HfSnO4 [P21/m] by HSE06 => computed Eg^dir 4.467 eV
NbCoNiAl [F-43m] by HSE06 (remark: doubtful; without LO-TO splitting) => highest optical phonon frequency at Γ 303 cm^-1